DFT results

InGaAl8N4P6 in Cm
functional: GGA-PBEsol
mean In–neighbor distance (3 nearest neighbors): 2.259 Å
mean Ga–neighbor distance (3 nearest neighbors): 2.079 Å

Al5InN5As in Cm
functional: r2SCAN meta-GGA
mean In–neighbor distance (3 nearest neighbors): 2.148 Å
mean Al–neighbor distance (3 nearest neighbors): 1.934 Å